Crystal; Symmetry; System; Theory; Remark; Result
GaAsS3Se; P1; neutral Ga vacancy, 36-atom cell; AM05; -; "calculated largest gap near EF 1.181 eV; calculated HOMO-LUMO energy gap ΔEHL 0.000 eV"
Nb2VMo; F-43m; (110) surface, 6.7 Å film; DFT (r2SCAN); -; surface energy 2.51 J/m2
ordered In0.25Ga0.75P0.75As0.25; Pm, #6; -; hybrid DFT (HSE06); -; "calculated largest gap near EF 1.728 eV; calculated HOMO-LUMO energy gap ΔEHL 1.728 eV"
Ru2Co3 (001); Immm, #71; 12.6 Å film; hybrid DFT (HSE06); doubtful: it includes the strain energy of another functional's geometry; surface energy 2.59 J/m2
K3InP2; Ibam, #72; Ga-on-In substitution (Ga_{In}), 8.33% Ga; DD-RSH-CAM; doubtful: differences from other cells or methods may come from unequal k-meshes, smearings or other settings; "calculated largest gap near EF 1.801 eV; calculated HOMO-LUMO energy gap ΔEHL 1.801 eV"
BaSr2Zn; P4mm; (110) surface, 11.4 Å film; PET-OMAD-S (machine-learned potential); -; surface energy 0.32 J/m2
ordered In0.25Ga0.5Al0.25As; P-42m, #111; Sn-on-In substitution (Sn_{In}), 1 in 4; DFT (r2SCAN); -; substitution energy 1.47 eV
Rh5CuAl4; P4/mmm, #123; neutral Cu-on-Rh antisite (Cu_{Rh}) (next to 4 Al and 4 Cu), 40-atom cell; DFT (r2SCAN); -; "average outward breathing displacement of the defect's nearest neighbours -0.013 Å; maximum host-atom displacement 0.068 Å"
ordered RbPt2Se1.5S1.5; P1, #1; -; hybrid DFT (HSE06); -; volume 26.0 Å^3/atom
Sc3In2AlN6; P2/m, #10; Si-on-In substitution (Si_{In}), 1 in 4; r2SCAN+SOC; -; substitution energy -0.37 eV
1T-platinum(IV) selenide; P-3m1, #164; Lu-on-Pt substitution (Lu_{Pt}), 1 in 9; rVV10; -; substitution energy -2.07 eV
Ag8Sb (110); I4/mmm, #139; 12.3 Å film; WC; -; electronic DOS in a window of about ±0.2 eV centered on the Fermi energy 0.323 states/eV per atom
RuRh2Pt; I-4m2, #119; neutral Pt-on-Rh antisite (Pt_{Rh}) (site 1 of 2), 32-atom cell, from the pure elements; r2SCAN+SOC; doubtful: it includes the strain energy of another functional's geometry; E_f -0.05 eV
K2LaO6I; Fm-3m; N substituting for O, 4.17% N; DFT (LDA); -; "net μ_spin per cell 1 Bohr magnetons; maximum local spin moment 0.793 Bohr magnetons"
InAl2P2As (10-10); P6_3mc, #186; 10.4 Å film; HISS; -; electron affinity 3.67 eV
LaTa2N4; Cmcm; neutral Ta vacancy, 42-atom cell, from the pure elements; optPBE-vdW; doubtful: it includes the strain energy of another functional's geometry; E_f 4.69 eV
Li2UN2 (11-20); P-3m1, #164; 6.9 Å film; PBEsol+SOC; -; work function 2.50 eV
ordered In0.6Ga0.4As0.4Sb0.6; R3m, #160; Ge-on-As substitution (Ge_{As}) (next to 4 In), 1 in 8; DFT-PBEsol; -; substitution energy 0.80 eV
Ta2GaC MAX phase; -; Ge-on-C substitution (Ge_{C}), 1 in 8; DFT-PBEsol; -; electronic DOS in a window of about ±0.4 eV centered on the Fermi energy 0.398 states/eV per atom
HfTi2Fe3IrRh2Ga3; Cm, #8; -; MACE-MPA-0 (machine-learned potential); -; "transverse wave speed cT in a polycrystalline solid 2.827 km s⁻¹; elastic-constant Debye temperature TD 391.2 K"
PdNi2Au3Sn6 (10-10); P-3m1, #164; 7.1 Å film; hybrid DFT (HSE06); doubtful: it includes the strain energy of another functional's geometry; surface energy 0.90 J/m2
Mg6AuGa; -; (100) film, about 7 Å thick ({110} on the underlying tetragonal axes), with Li for the outermost Mg; DFT-PBEsol; -; "nearest-neighbor distance averaged over all atoms 2.758 Å; separation of the outermost nuclei along the surface normal 4.815 Å; first-neighbor distance from a substitutional site to the film's host atoms 2.664 Å"
Pt2CuAl; P4/mmm, #123; Ag-on-Cu substitution (Ag_{Cu}), 1 in 8; hybrid DFT (HSE06); -; electronic DOS in a window of about ±0.4 eV centered on the Fermi energy 0.172 states/eV per atom
Ca2Ni3CuSi2; P3m1; neutral N interstitial, 32-atom cell; HISS; -; electronic DOS in a window of about ±0.4 eV centered on the Fermi energy 0.317 states/eV per atom